Task: estimate the r²SCAN with semicore states result for an O atom (bonded to 3 In and 1 Zn at 1.87 to 2.23 Å) in amorphous InGaZnO4 cooled from the melt at 270 K/ps (defect-free, quenched sample 2) (remark: such values missed their lab check; a learned potential made the glass).
Answer: ¹⁷O quadrupolar coupling constant C_Q 2.04 MHz

Task: estimate the r²SCAN+rVV10 result for the band of the Si-H stretch of SiH2 bonded to two O (2 modes per cell) at the reacting site after the step O-SiH2I* + H2O → O-SiH2(OH)* + HI (earlier: SiH2I2 binds at O-H and loses I as HI) on α-cristobalite SiO2(101) surface with 4.9 single silanol groups per nm² (1.6 nm² cell) (remark: such values missed their lab check in r2SCAN+rVV10; the product may have lower forms).
Answer: lowest harmonic frequency in the band 2245 cm^-1 and highest harmonic normal-mode frequency within the band 2265 cm^-1